## Al2 Ge2 O7 in P2/m, #10
r²SCAN results
calculated E_gap: 3.3 eV

## Sc2Br3 in C2/m
HSE results
calculated E_gap: 1.1 eV

## SrZr2O5 in Cmmm
r²SCAN results
calculated E_gap: 3.4 eV

## Al4 As11 Ga7 in Imm2, #44
HSE results
calculated E_gap: 1.9 eV